Calculated properties

When the band of the scissor of CH2 bonded to two C (mixed with the bend of CH bonded to two C and Ir; C-C stretch of CH bonded to two C and Ir; 3 modes per cell) at the reacting site after the step O-H* + Ir(MeCp)(chd) → O-Ir(chd)* + MeCpH (chd = 1,3-cyclohexadiene) on (101) surface of α-cristobalite SiO2 with 4.9 Q³ silanols/nm² (cell area 1.6 nm²) is calculated with rev-vdW-DF2 (remark: not checked against measurements; the product may have lower forms), the infrared intensity per cell for polarization perpendicular to the surface is 2.1 km/mol.